Calculated properties

hybrid DFT (HSE06) run on Pt2 Ta1, (001) film, t ≈ 10 Å, outermost Pt atoms replaced with Pd finished: near-Fermi-level density of states (DOS, window half-width ≈ 0.2 eV) = 0.571 states/eV per atom